Relaxed structures from a DFT study of these cases:
- MoO2Cl2 adsorbed on a full inhibitor layer of aniline (bound by aniline → C6H6N* + ½ H2; 4.0 per nm²) on Ru(0001), with a quarter layer of O in hcp hollows (2×2)
- the reaction MoO2Cl2 → MoO2Cl* + Cl* at a full inhibitor layer of aniline (bound by aniline → C6H6N* + ½ H2; 4.0 per nm²) on Ru(0001), with a quarter layer of O in hcp hollows (2×2)
- the reaction [C6H6N]* + MoO2Cl2 → Cl* + [C6H6N]MoO2Cl* at a full inhibitor layer of aniline (bound by aniline → C6H6N* + ½ H2; 4.0 per nm²) on Ru(0001), with a quarter layer of O in hcp hollows (2×2)
- MoO2Cl2 adsorbed on a full inhibitor layer of aniline (bound by aniline → C6H6N* + ½ H2; 4.0 per nm²), less one molecule per cell, on Ru(0001), with a quarter layer of O in hcp hollows (2×2)
- the reaction MoO2Cl2 → MoO2Cl* + Cl* at a full inhibitor layer of aniline (bound by aniline → C6H6N* + ½ H2; 4.0 per nm²), less one molecule per cell, on Ru(0001), with a quarter layer of O in hcp hollows (2×2)

They can include metastable forms and reference structures, such as a clean host or a free molecule. Learned potentials proposed many of the starting structures, and made any amorphous part.

A slab (C42Cl2H42MoN7O9Ru112), relaxed in r2SCAN+rVV10 with the first 56 atoms held:
215
Lattice="14.2712 0 0 -7.1356 12.3592 0 0 0 30" pbc="T T F"
Ru 4.077 0.589 6
Ru 11.213 0.589 6
Ru -0.51 1.471 6
Ru 6.626 1.471 6
Ru 2.039 2.354 6
Ru 9.174 2.354 6
Ru 4.587 3.237 6
Ru 11.723 3.237 6
Ru 0 4.12 6
Ru 7.136 4.12 6
Ru 2.548 5.003 6
Ru 9.684 5.003 6
Ru -2.039 5.885 6
Ru 5.097 5.885 6
Ru 0.51 6.768 6
Ru 7.645 6.768 6
Ru -4.078 7.651 6
Ru 3.058 7.651 6
Ru -1.529 8.534 6
Ru 5.607 8.534 6
Ru 1.019 9.417 6
Ru 8.155 9.417 6
Ru -3.568 10.299 6
Ru 3.568 10.299 6
Ru -1.019 11.182 6
Ru 6.116 11.182 6
Ru -5.606 12.065 6
Ru 1.529 12.065 6
Ru 5.606 0.294 8.126
Ru 12.742 0.294 8.126
Ru 1.019 1.177 8.126
Ru 8.155 1.177 8.126
Ru 3.568 2.06 8.126
Ru 10.703 2.06 8.126
Ru -1.019 2.943 8.126
Ru 6.116 2.943 8.126
Ru 1.529 3.826 8.126
Ru 8.665 3.826 8.126
Ru 4.078 4.708 8.126
Ru 11.213 4.708 8.126
Ru -0.51 5.591 8.126
Ru 6.626 5.591 8.126
Ru 2.039 6.474 8.126
Ru 9.174 6.474 8.126
Ru -2.549 7.357 8.126
Ru 4.587 7.357 8.126
Ru 0 8.239 8.126
Ru 7.136 8.239 8.126
Ru -4.587 9.122 8.126
Ru 2.548 9.122 8.126
Ru -2.039 10.005 8.126
Ru 5.097 10.005 8.126
Ru 0.51 10.888 8.126
Ru 7.645 10.888 8.126
Ru -4.077 11.771 8.126
Ru 3.058 11.771 8.126
Ru 4.089 0.587 10.219
Ru 11.203 0.61 10.244
Ru -0.512 1.507 10.245
Ru 9.179 2.349 10.235
Ru 0.01 4.12 10.244
Ru 9.661 4.982 10.247
Ru 5.098 5.887 10.222
Ru -4.073 7.644 10.232
Ru 1.026 9.405 10.231
Ru -3.587 10.276 10.25
Ru 3.579 10.269 10.237
Ru 6.124 11.177 10.236
Ru 6.634 1.44 10.265
Ru 2.06 2.382 10.282
Ru 4.571 3.225 10.26
Ru 11.731 3.196 10.273
Ru 7.152 4.151 10.271
Ru 2.536 4.979 10.263
Ru -2.029 5.908 10.251
Ru 7.626 6.743 10.253
Ru 0.507 6.787 10.251
Ru 3.069 7.667 10.262
Ru -1.52 8.5 10.274
Ru 5.584 8.554 10.267
Ru 8.173 9.448 10.27
Ru -1.002 11.202 10.26
Ru -5.614 12.04 10.255
Ru 1.51 12.07 10.261
Ru 5.716 0.271 12.346
Ru 12.751 0.298 12.258
Ru 8.116 1.101 12.346
Ru 1.021 1.158 12.299
Ru 6.135 2.925 12.301
Ru 4.073 4.724 12.274
Ru 11.224 4.719 12.293
Ru -0.496 5.588 12.266
Ru 2.059 6.489 12.341
Ru 9.172 6.479 12.254
Ru 4.578 7.391 12.323
Ru 7.125 8.239 12.304
Ru -2.024 10.026 12.291
Ru -4.065 11.773 12.262
Ru 3.055 11.755 12.301
Ru 10.803 2.023 12.428
Ru 3.552 2.14 12.41
Ru -1.095 2.871 12.409
Ru 8.628 3.924 12.378
Ru -2.443 7.334 12.417
Ru -0.061 8.162 12.387
Ru 2.6 9.116 12.385
Ru -4.621 9.218 12.389
Ru 5.043 9.972 12.432
Ru 7.752 10.872 12.439
Ru 0.473 10.979 12.355
Ru 1.642 3.798 12.459
Ru 6.713 5.578 12.453
O 4.125 0.535 13.531
O 9.143 2.313 13.497
O -0.012 4.166 13.543
O -4.104 7.622 13.517
O 0.972 9.431 13.522
O 5.034 5.909 13.581
O 6.13 11.248 13.562
N 3.511 10.387 13.697
H 10.384 4.498 13.97
H -2.814 9.777 14.023
H 0.347 1.67 14.067
N 2.69 3.026 14.148
H 5.535 3.339 14.097
N 7.795 4.862 14.127
N -1.21 7.595 14.128
H 6.533 8.677 14.08
N -5.451 10.149 14.133
N 12.03 2.344 14.15
H 12.309 1.493 14.636
H 3.293 3.696 14.623
H 8.378 5.561 14.585
H -0.987 6.707 14.576
N 2.047 6.813 14.626
H -4.868 10.852 14.584
C 11.208 4.557 14.742
H 1.143 7.271 14.714
H 2.73 7.571 14.656
C 1.107 1.293 14.8
C 6.372 3.003 14.768
C 7.334 8.353 14.806
C -2.035 9.772 14.831
C 2.227 2.084 15.075
C 11.885 3.375 15.08
C 7.412 3.897 15.06
C -1.354 8.582 15.109
C 8.392 9.225 15.088
C 3.333 10.325 15.075
H 1.835 11.87 15.118
H 5.371 1.198 15.311
H 4.803 8.793 15.344
H -3.704 6.506 15.377
H 6.194 6.663 15.442
H 6.959 12.065 15.46
C 6.16 1.888 15.577
H -2.703 11.671 15.554
C 0.702 0.295 15.689
C -3.165 5.607 15.658
C 2.277 5.952 15.747
C 7.001 7.337 15.701
C 2.386 11.144 15.709
H 0.283 5.137 15.798
C 4.06 9.404 15.84
C -2.132 10.779 15.787
H 4.329 6.518 15.888
C 8.162 3.707 16.227
C 2.928 1.862 16.264
C -1.806 3.278 16.35
C 1.247 5.189 16.291
C 3.538 5.935 16.335
C -5.193 9.082 16.302
C -0.773 8.422 16.373
H 3.788 2.479 16.491
H 8.97 4.391 16.458
H -4.369 9.748 16.528
H -1.235 2.394 16.603
H -0.243 7.504 16.611
C 6.942 1.68 16.702
C 1.416 0.075 16.858
C -2.614 5.484 16.924
C 7.702 7.185 16.888
O 12.103 0.203 16.995
C 7.926 2.608 17.037
C -1.556 10.608 17.037
C 2.525 0.872 17.144
C 2.166 11.013 17.069
C 8.729 8.079 17.191
C 3.836 9.287 17.202
H 6.781 0.805 17.317
C -1.95 4.306 17.269
C -0.88 9.424 17.325
C 1.474 4.468 17.457
C 3.758 5.209 17.498
H 1.433 11.649 17.548
H -6.032 11.659 17.548
H -2.712 6.292 17.639
H 7.443 6.389 17.576
H 4.414 8.574 17.779
C 2.883 10.088 17.825
H -1.658 11.377 17.794
H 8.538 2.457 17.919
H 0.68 3.859 17.872
H 4.742 5.216 17.953
H 3.077 0.722 18.066
C 2.719 4.491 18.076
H 9.271 7.986 18.125
H -1.528 4.188 18.259
H -0.425 9.28 18.298
Mo 12.353 0.338 18.66
H 2.706 9.997 18.89
O -0.872 1.633 18.957
H 2.881 3.925 18.985
Cl 6.143 10.803 19.519
Cl 10.403 0.766 19.757

A slab (C42Cl2H42MoN7O9Ru112), relaxed in r2SCAN+rVV10 with the first 56 atoms held:
215
Lattice="14.2712 0 0 -7.1356 12.3592 0 0 0 30" pbc="T T F"
Ru 4.077 0.589 6
Ru 11.213 0.589 6
Ru -0.51 1.471 6
Ru 6.626 1.471 6
Ru 2.039 2.354 6
Ru 9.174 2.354 6
Ru 4.587 3.237 6
Ru 11.723 3.237 6
Ru 0 4.12 6
Ru 7.136 4.12 6
Ru 2.548 5.003 6
Ru 9.684 5.003 6
Ru -2.039 5.885 6
Ru 5.097 5.885 6
Ru 0.51 6.768 6
Ru 7.645 6.768 6
Ru -4.078 7.651 6
Ru 3.058 7.651 6
Ru -1.529 8.534 6
Ru 5.607 8.534 6
Ru 1.019 9.417 6
Ru 8.155 9.417 6
Ru -3.568 10.299 6
Ru 3.568 10.299 6
Ru -1.019 11.182 6
Ru 6.116 11.182 6
Ru -5.606 12.065 6
Ru 1.529 12.065 6
Ru 5.606 0.294 8.126
Ru 12.742 0.294 8.126
Ru 1.019 1.177 8.126
Ru 8.155 1.177 8.126
Ru 3.568 2.06 8.126
Ru 10.703 2.06 8.126
Ru -1.019 2.943 8.126
Ru 6.116 2.943 8.126
Ru 1.529 3.826 8.126
Ru 8.665 3.826 8.126
Ru 4.078 4.708 8.126
Ru 11.213 4.708 8.126
Ru -0.51 5.591 8.126
Ru 6.626 5.591 8.126
Ru 2.039 6.474 8.126
Ru 9.174 6.474 8.126
Ru -2.549 7.357 8.126
Ru 4.587 7.357 8.126
Ru 0 8.239 8.126
Ru 7.136 8.239 8.126
Ru -4.587 9.122 8.126
Ru 2.548 9.122 8.126
Ru -2.039 10.005 8.126
Ru 5.097 10.005 8.126
Ru 0.51 10.888 8.126
Ru 7.645 10.888 8.126
Ru -4.077 11.771 8.126
Ru 3.058 11.771 8.126
Ru 11.199 0.614 10.247
Ru -0.511 1.511 10.243
Ru 0.01 4.122 10.237
Ru 9.66 4.983 10.24
Ru -2.032 5.907 10.246
Ru 5.096 5.887 10.213
Ru 7.628 6.749 10.245
Ru 0.504 6.787 10.249
Ru -4.073 7.648 10.224
Ru -3.588 10.274 10.249
Ru 3.574 10.267 10.232
Ru 6.126 11.181 10.223
Ru -5.611 12.042 10.249
Ru 4.097 0.593 10.25
Ru 6.638 1.455 10.284
Ru 2.062 2.383 10.282
Ru 9.18 2.354 10.253
Ru 4.572 3.225 10.26
Ru 11.734 3.197 10.27
Ru 7.145 4.144 10.273
Ru 2.537 4.979 10.258
Ru 3.067 7.668 10.261
Ru -1.519 8.5 10.275
Ru 5.585 8.547 10.257
Ru 1.026 9.399 10.251
Ru 8.172 9.448 10.265
Ru -1.001 11.196 10.269
Ru 1.516 12.068 10.258
Ru 12.752 0.298 12.247
Ru 9.178 6.487 12.243
Ru 1.018 1.159 12.294
Ru 4.075 4.728 12.272
Ru 11.224 4.721 12.29
Ru -0.502 5.588 12.26
Ru 2.055 6.477 12.331
Ru 4.579 7.384 12.317
Ru 7.125 8.245 12.3
Ru -2.038 10.008 12.301
Ru 3.089 11.734 12.295
Ru -4.076 11.77 12.256
Ru 5.691 0.28 12.379
Ru 8.152 1.129 12.363
Ru 10.811 2.034 12.424
Ru 3.537 2.148 12.419
Ru -1.09 2.883 12.409
Ru 6.135 2.946 12.352
Ru 8.623 3.95 12.375
Ru 6.711 5.602 12.42
Ru -2.454 7.328 12.412
Ru -0.069 8.145 12.396
Ru 2.636 9.105 12.408
Ru -4.633 9.215 12.392
Ru 5.068 9.975 12.385
Ru 0.499 10.927 12.358
Ru 7.752 10.88 12.426
Ru 1.635 3.802 12.455
O 4.069 0.553 13.53
O 9.177 2.387 13.479
O -0.012 4.181 13.549
O -4.115 7.615 13.526
O 1.005 9.354 13.523
O 6.137 11.247 13.55
O 5.048 5.919 13.577
N 3.57 10.369 13.698
H -2.905 9.733 13.942
H 0.306 1.657 14.007
H 5.43 3.463 14.042
H 10.418 4.511 13.991
N 12.046 2.343 14.141
N 7.8 4.965 14.095
N -1.256 7.584 14.133
H 6.496 8.698 14.055
N -5.464 10.172 14.12
N 2.652 3.018 14.157
Cl 0.138 12.289 14.334
H 8.37 5.691 14.529
H 12.346 1.484 14.598
H 3.251 3.688 14.637
H -1.097 6.688 14.594
N 1.872 6.697 14.623
H -4.876 10.876 14.562
C 6.293 3.155 14.717
H 0.897 6.981 14.654
H 2.399 7.568 14.684
C 1.038 1.301 14.784
C 11.203 4.525 14.799
C 7.273 8.424 14.826
C -2.135 9.759 14.769
C 2.134 2.116 15.093
C 11.873 3.334 15.108
C 7.254 4.17 15.088
C -1.475 8.571 15.103
C 8.327 9.304 15.102
C 3.788 10.394 15.071
H 10.684 0.16 15.217
H 4.108 8.286 15.222
H 5.166 1.502 15.44
H -2.863 11.659 15.444
H 6.844 12.105 15.441
H 10.539 6.448 15.491
H 6.065 6.821 15.542
H 4.276 6.188 15.61
C 0.569 0.354 15.698
C 5.912 2.245 15.699
C -2.329 10.756 15.724
C 11.063 5.534 15.754
C 2.168 5.888 15.766
C 6.873 7.497 15.783
C 4.058 9.216 15.777
C 3.813 11.615 15.753
H 0.128 5.274 16.093
C 3.48 5.784 16.219
O 9.613 1.878 16.265
C 2.741 1.962 16.343
C 12.377 3.163 16.403
C 7.66 4.316 16.387
C -1.008 8.407 16.412
C -5.328 9.252 16.357
C 1.142 5.273 16.479
H 3.568 2.606 16.607
H 8.387 5.079 16.633
H -4.505 9.921 16.573
H 12.889 2.24 16.654
H -0.483 7.497 16.686
C 1.192 0.203 16.928
C 6.351 2.328 17.036
C -2.713 5.348 17.037
C 7.481 7.458 17.029
C -1.881 10.575 17.02
C 4.343 9.254 17.131
C 4.136 11.649 17.101
C 2.276 1.02 17.247
C 8.513 8.347 17.314
C 7.215 3.431 17.419
C -2.08 4.147 17.36
C 3.752 5.167 17.433
C -1.222 9.395 17.359
H 11.298 0.243 17.618
Mo 8.593 1.754 17.613
H -6.314 11.828 17.633
C 1.423 4.655 17.69
H 4.544 8.33 17.66
H 5.799 1.772 17.787
H 4.779 5.108 17.778
H -2.844 6.12 17.785
H 7.139 6.755 17.779
C 4.398 10.474 17.799
H -2.034 11.346 17.764
Cl 0.811 11.929 18.005
H 2.757 0.931 18.215
H 0.617 4.188 18.243
C 2.719 4.628 18.191
H 8.992 8.334 18.287
H 7.194 3.8 18.444
H -1.736 3.975 18.373
H -0.851 9.254 18.367
H 4.627 10.508 18.857
O 9.348 2.217 19.073
H 2.926 4.157 19.144

A slab (C42Cl2H42MoN7O9Ru112), relaxed in r2SCAN+rVV10 with the first 56 atoms held:
215
Lattice="14.2712 0 0 -7.1356 12.3592 0 0 0 30" pbc="T T F"
Ru 4.077 0.589 6
Ru 11.213 0.589 6
Ru -0.51 1.471 6
Ru 6.626 1.471 6
Ru 2.039 2.354 6
Ru 9.174 2.354 6
Ru 4.587 3.237 6
Ru 11.723 3.237 6
Ru 0 4.12 6
Ru 7.136 4.12 6
Ru 2.548 5.003 6
Ru 9.684 5.003 6
Ru -2.039 5.885 6
Ru 5.097 5.885 6
Ru 0.51 6.768 6
Ru 7.645 6.768 6
Ru -4.078 7.651 6
Ru 3.058 7.651 6
Ru -1.529 8.534 6
Ru 5.607 8.534 6
Ru 1.019 9.417 6
Ru 8.155 9.417 6
Ru -3.568 10.299 6
Ru 3.568 10.299 6
Ru -1.019 11.182 6
Ru 6.116 11.182 6
Ru -5.606 12.065 6
Ru 1.529 12.065 6
Ru 5.606 0.294 8.126
Ru 12.742 0.294 8.126
Ru 1.019 1.177 8.126
Ru 8.155 1.177 8.126
Ru 3.568 2.06 8.126
Ru 10.703 2.06 8.126
Ru -1.019 2.943 8.126
Ru 6.116 2.943 8.126
Ru 1.529 3.826 8.126
Ru 8.665 3.826 8.126
Ru 4.078 4.708 8.126
Ru 11.213 4.708 8.126
Ru -0.51 5.591 8.126
Ru 6.626 5.591 8.126
Ru 2.039 6.474 8.126
Ru 9.174 6.474 8.126
Ru -2.549 7.357 8.126
Ru 4.587 7.357 8.126
Ru 0 8.239 8.126
Ru 7.136 8.239 8.126
Ru -4.587 9.122 8.126
Ru 2.548 9.122 8.126
Ru -2.039 10.005 8.126
Ru 5.097 10.005 8.126
Ru 0.51 10.888 8.126
Ru 7.645 10.888 8.126
Ru -4.077 11.771 8.126
Ru 3.058 11.771 8.126
Ru 4.091 0.592 10.229
Ru 11.221 0.604 10.246
Ru 9.185 2.344 10.229
Ru 0.007 4.114 10.23
Ru 9.663 4.989 10.247
Ru -2.038 5.91 10.238
Ru 5.099 5.893 10.238
Ru 0.509 6.784 10.25
Ru -4.084 7.64 10.214
Ru 1.025 9.399 10.226
Ru 8.148 9.423 10.242
Ru 3.578 10.265 10.241
Ru 6.112 11.16 10.248
Ru -5.583 12.049 10.238
Ru 6.645 1.442 10.255
Ru -0.511 1.502 10.267
Ru 2.043 2.375 10.302
Ru 4.57 3.225 10.25
Ru 11.736 3.196 10.277
Ru 7.155 4.152 10.267
Ru 2.53 4.973 10.262
Ru 7.612 6.76 10.276
Ru 3.076 7.663 10.271
Ru -1.523 8.501 10.268
Ru 5.578 8.538 10.294
Ru -3.576 10.303 10.25
Ru -1.002 11.194 10.254
Ru 1.516 12.069 10.255
Ru -0.512 5.578 12.242
Ru 5.736 0.274 12.317
Ru 12.758 0.265 12.276
Ru 1.015 1.121 12.293
Ru 8.12 1.094 12.337
Ru 6.141 2.924 12.29
Ru 4.08 4.721 12.256
Ru 11.226 4.722 12.294
Ru 2.056 6.473 12.346
Ru 9.166 6.483 12.267
Ru -4.609 9.171 12.277
Ru -2.039 10.025 12.286
Ru 7.697 10.878 12.293
Ru 0.467 10.972 12.344
Ru 3.053 11.76 12.287
Ru 10.815 2.019 12.421
Ru 3.542 2.171 12.411
Ru -1.073 2.874 12.441
Ru 8.64 3.918 12.363
Ru -2.463 7.341 12.409
Ru 4.574 7.392 12.362
Ru -0.083 8.152 12.39
Ru 7.131 8.293 12.384
Ru 2.562 9.109 12.392
Ru -4.13 11.715 12.359
Ru 1.619 3.801 12.476
Ru 6.719 5.572 12.465
Ru 5.005 9.941 12.507
O 4.187 0.581 13.455
O 9.161 2.303 13.485
O -4.134 7.675 13.517
O 0.929 9.413 13.517
O -0.021 4.197 13.581
O 5.051 5.888 13.573
N 3.365 10.418 13.719
O 6.164 11.062 13.762
H 10.391 4.527 13.955
H -2.926 9.82 13.966
N 12.027 2.35 14.137
H 5.549 3.294 14.066
N 7.814 4.801 14.112
N -1.258 7.655 14.111
N 2.764 3.252 14.174
Cl -5.488 12.137 14.332
H 3.456 3.983 14.359
H 8.445 9.347 14.373
H 0.788 5.946 14.523
H 12.307 1.494 14.62
H 8.379 5.496 14.6
N 1.673 6.441 14.612
H -1.05 6.777 14.583
N 7.609 8.8 14.605
C 6.405 2.916 14.696
C 11.231 4.573 14.716
H 1.451 7.437 14.7
C -2.158 9.819 14.791
C 7.446 3.797 15.01
C 2.909 10.445 15.042
H 9.561 0.188 15.066
H 0.421 2.19 15.108
C 11.861 3.371 15.073
C -1.454 8.645 15.085
H 5.335 1.149 15.257
H -3.629 6.54 15.339
H 3.276 8.381 15.301
C 6.152 1.808 15.509
C 2.46 2.748 15.465
H 4.241 6.648 15.489
H -2.967 11.658 15.531
C -3.108 5.633 15.621
H 6.348 6.633 15.578
Mo 6.458 10.368 15.65
C 2.424 11.619 15.63
C 8.024 7.961 15.685
C 1.232 2.196 15.826
C 2.884 9.263 15.782
C -2.357 10.794 15.767
C 2.233 6.014 15.879
C 7.225 6.918 16.147
H -4.497 9.147 16.079
H 4.381 3.354 16.202
C 8.209 3.566 16.161
C 3.552 6.26 16.226
O 5.464 9.188 16.334
Cl 5.285 12.32 16.284
C 3.463 2.836 16.438
C 12.384 3.253 16.365
H 9.034 4.227 16.395
C 9.159 8.324 16.423
C -0.922 8.486 16.367
H 0.342 5.216 16.519
H -0.347 7.597 16.605
C 6.898 1.6 16.653
H 12.857 2.331 16.66
O 7.722 10.656 16.739
C 1.358 5.46 16.814
C -2.548 5.513 16.884
C 7.918 2.492 16.981
C -1.85 10.612 17.045
C 2.01 11.595 16.952
C 1.068 1.645 17.093
C 2.444 9.239 17.091
H 6.684 0.745 17.28
H 0.136 1.158 17.345
C -1.96 4.308 17.257
C -1.131 9.455 17.336
H 8.842 0.158 17.422
C 7.533 6.292 17.351
C 3.962 6.055 17.539
H -2.601 6.34 17.578
C 9.437 7.719 17.634
H 2.461 8.309 17.648
C 3.296 2.283 17.694
H 6.911 5.476 17.698
C 2.024 10.419 17.69
H 4.971 6.327 17.82
H -2.041 11.351 17.813
H 8.512 2.341 17.876
C 2.099 1.659 18.022
C 1.782 5.226 18.113
C 8.622 6.697 18.11
H -3.985 8.065 18.212
H -1.543 4.187 18.25
H -0.725 9.304 18.329
H 4.102 2.356 18.417
C 3.081 5.552 18.487
H 1.714 10.426 18.729
H 1.096 4.791 18.829
H 1.96 1.2 18.993
H 8.836 6.218 19.058
H 3.409 5.401 19.508

A slab (C36Cl2H36MoN6O9Ru112), relaxed in r2SCAN+rVV10 with the first 56 atoms held:
202
Lattice="14.2712 0 0 -7.1356 12.3592 0 0 0 25" pbc="T T F"
Ru 4.077 0.589 6
Ru 11.213 0.589 6
Ru -0.51 1.471 6
Ru 6.626 1.471 6
Ru 2.039 2.354 6
Ru 9.174 2.354 6
Ru 4.587 3.237 6
Ru 11.723 3.237 6
Ru 0 4.12 6
Ru 7.136 4.12 6
Ru 2.548 5.003 6
Ru 9.684 5.003 6
Ru -2.039 5.885 6
Ru 5.097 5.885 6
Ru 0.51 6.768 6
Ru 7.645 6.768 6
Ru -4.078 7.651 6
Ru 3.058 7.651 6
Ru -1.529 8.534 6
Ru 5.607 8.534 6
Ru 1.019 9.417 6
Ru 8.155 9.417 6
Ru -3.568 10.299 6
Ru 3.568 10.299 6
Ru -1.019 11.182 6
Ru 6.116 11.182 6
Ru -5.606 12.065 6
Ru 1.529 12.065 6
Ru 5.606 0.294 8.126
Ru 12.742 0.294 8.126
Ru 1.019 1.177 8.126
Ru 8.155 1.177 8.126
Ru 3.568 2.06 8.126
Ru 10.703 2.06 8.126
Ru -1.019 2.943 8.126
Ru 6.116 2.943 8.126
Ru 1.529 3.826 8.126
Ru 8.665 3.826 8.126
Ru 4.078 4.708 8.126
Ru 11.213 4.708 8.126
Ru -0.51 5.591 8.126
Ru 6.626 5.591 8.126
Ru 2.039 6.474 8.126
Ru 9.174 6.474 8.126
Ru -2.549 7.357 8.126
Ru 4.587 7.357 8.126
Ru 0 8.239 8.126
Ru 7.136 8.239 8.126
Ru -4.587 9.122 8.126
Ru 2.548 9.122 8.126
Ru -2.039 10.005 8.126
Ru 5.097 10.005 8.126
Ru 0.51 10.888 8.126
Ru 7.645 10.888 8.126
Ru -4.077 11.771 8.126
Ru 3.058 11.771 8.126
Ru 4.099 0.582 10.247
Ru 11.201 0.61 10.236
Ru -0.511 1.505 10.247
Ru 9.182 2.351 10.247
Ru 4.567 3.223 10.237
Ru 0.008 4.118 10.24
Ru 5.104 5.876 10.212
Ru 0.506 6.785 10.249
Ru -4.074 7.64 10.23
Ru -3.586 10.273 10.249
Ru 3.584 10.269 10.237
Ru 6.127 11.174 10.233
Ru 1.52 12.074 10.242
Ru 6.642 1.448 10.253
Ru 2.054 2.381 10.275
Ru 11.727 3.198 10.266
Ru 7.158 4.141 10.271
Ru 2.537 4.984 10.264
Ru 9.655 5.003 10.261
Ru -2.04 5.9 10.253
Ru 7.652 6.746 10.261
Ru 3.066 7.663 10.259
Ru -1.519 8.496 10.272
Ru 5.59 8.554 10.266
Ru 1.024 9.407 10.256
Ru 8.173 9.446 10.271
Ru -1.01 11.201 10.255
Ru -5.614 12.039 10.259
Ru 12.752 0.289 12.255
Ru 1.01 1.158 12.301
Ru 6.103 2.987 12.34
Ru 4.072 4.714 12.272
Ru 11.207 4.7 12.304
Ru -0.5 5.578 12.264
Ru 9.108 6.409 12.339
Ru 2.056 6.495 12.342
Ru 4.579 7.396 12.312
Ru 7.132 8.231 12.305
Ru -2.02 10.011 12.297
Ru 0.493 10.919 12.32
Ru -4.074 11.758 12.262
Ru 3.064 11.757 12.301
Ru 5.721 0.274 12.387
Ru 8.122 1.081 12.373
Ru 10.801 2.015 12.425
Ru 3.537 2.14 12.371
Ru -1.103 2.865 12.401
Ru 8.625 3.914 12.374
Ru 6.721 5.602 12.35
Ru -2.453 7.327 12.398
Ru -0.071 8.138 12.388
Ru 2.621 9.11 12.387
Ru -4.614 9.208 12.376
Ru 5.059 9.972 12.429
Ru 7.756 10.871 12.445
Ru 1.642 3.796 12.455
O 4.092 0.545 13.497
O -0.018 4.149 13.531
O 5.116 5.9 13.529
O -4.111 7.6 13.492
O 0.983 9.398 13.518
O 6.137 11.251 13.569
O 9.094 2.371 13.667
N 3.529 10.383 13.692
H 10.431 4.537 14.007
H -2.761 9.806 14.047
O 7.173 0.493 14.129
H 0.321 1.789 14.148
N 12.04 2.306 14.134
N 2.717 3.01 14.117
N -1.223 7.556 14.107
H 6.576 8.629 14.104
N -5.433 10.155 14.123
O 5.719 3.09 14.362
H 12.325 1.444 14.594
H 3.406 3.607 14.574
H -1.021 6.662 14.555
N 2.049 6.82 14.61
H -4.856 10.864 14.573
Mo 7.288 2.345 14.669
C 11.294 4.538 14.748
H 1.142 7.265 14.734
H 2.724 7.583 14.656
C 1.073 1.362 14.841
C 7.398 8.322 14.812
C -1.929 9.779 14.805
C 2.281 2.04 15.028
C 11.897 3.316 15.088
C -1.314 8.551 15.087
C 8.436 9.222 15.083
C 3.421 10.356 15.08
H 1.969 11.938 15.146
H 4.82 8.749 15.321
H -3.572 6.483 15.42
H 6.362 6.555 15.436
H -2.351 11.768 15.495
H 6.862 12.212 15.574
C 0.665 0.37 15.738
C -3.049 5.571 15.684
C 2.312 5.913 15.688
C 7.129 7.275 15.691
C -1.885 10.818 15.731
C 2.556 11.243 15.735
H 0.301 5.138 15.799
H 4.382 6.433 15.755
C 4.147 9.426 15.835
Cl 8.317 4.028 15.932
C 3.105 1.673 16.098
H 4.07 2.151 16.215
C 1.293 5.141 16.239
C 3.599 5.843 16.209
C -0.706 8.365 16.332
C -5.119 9.093 16.278
C 12.4 3.145 16.382
H -4.302 9.775 16.483
H -0.241 7.413 16.568
H 12.863 2.201 16.651
C 1.468 0.043 16.819
Cl 6.63 1.506 16.799
C 7.85 7.148 16.87
C 2.694 0.693 16.984
C -2.525 5.4 16.956
C -1.267 10.626 16.96
C 2.431 11.197 17.115
C 8.847 8.074 17.166
C 4.019 9.39 17.215
C -1.959 4.175 17.306
C 1.566 4.34 17.34
C 3.868 5.027 17.299
C -0.695 9.394 17.261
H 7.645 6.326 17.542
H -5.986 11.641 17.52
H 1.749 11.885 17.602
H 4.878 4.969 17.688
H -2.593 6.201 17.681
H -1.228 11.438 17.672
H 3.346 0.425 17.809
H 0.775 3.73 17.758
H 4.594 8.667 17.783
C 2.846 4.287 17.88
C 3.161 10.276 17.861
H 9.413 7.986 18.087
H -0.217 9.237 18.221
H -1.584 4.021 18.311
H 3.052 3.645 18.728
H 3.064 10.249 18.94
